Computed values

1. LaBiAl2O6 (I-42m), (1 0 0) surface plane, 10.7 Å film: DFT-PBEsol (remark: doubtful: it includes the strain energy of another functional's geometry) surface energy γ 1.3 J/m2
2. Ru2Ir (Immm), (1 0 0) surface plane, 6.8 Å film: RPBE DOS within ~0.2 eV of E_F 1.405 states/eV per atom
3. hexagonal CrSi2, (0001) surface plane, 6.3 Å film: DFT (r2SCAN) surface energy γ 2.0 J/m2
4. Ca2ZnN2 (I4/mmm), (1 1 0) surface plane, 10.0 Å film: DFT (r2SCAN) IP 3.7 eV